With r2SCAN, we obtain for V5TiC3 [C2/m] a ρ × λ (worst axis) of 18.3 ×10⁻¹⁶ Ω m².
Calculations on SrLaRh [R-3m] with r²SCAN+rVV10 yield a ρ × λ (worst axis) of 37.9 ×10⁻¹⁶ Ω m².
With r2SCAN, we obtain for Al3GaNi4 [P4/mmm] a ρ × λ (worst axis) of 8.17 ×10⁻¹⁶ Ω m².
Calculations on W2BaP2 [I4/mmm] with r2SCAN yield a ρ × λ (worst axis) of 120 ×10⁻¹⁶ Ω m².
Calculations on Sc3Zr2Cu3 [Immm] with r2SCAN yield a ρ × λ (worst axis) of 22.2 ×10⁻¹⁶ Ω m².
Calculations on ZnSrBa4 [P4/mmm] with r2SCAN yield a ρ × λ (worst axis) of 494 ×10⁻¹⁶ Ω m².
Calculations on Pb3Au2Ca3 [P-62m] with r2SCAN yield a ρ × λ (worst axis) of 24.4 ×10⁻¹⁶ Ω m².
With r2SCAN, we obtain for Al2PtSc8 [Immm] a ρ × λ (worst axis) of 108 ×10⁻¹⁶ Ω m².
With r²SCAN+rVV10, we obtain for BiCoLa3 [I4/mcm] a ρ × λ (worst axis) of 33.6 ×10⁻¹⁶ Ω m².
With r2SCAN, we obtain for Al5Zr3 [I4/mmm] a ρ × λ (worst axis) of 24.3 ×10⁻¹⁶ Ω m².
With r2SCAN, we obtain for Fe3Ca2B5 [C2] a ρ × λ (worst axis) of 105 ×10⁻¹⁶ Ω m².
With r2SCAN, we obtain for In5Pt3Mg [C2/c] a ρ × λ (worst axis) of 14.1 ×10⁻¹⁶ Ω m².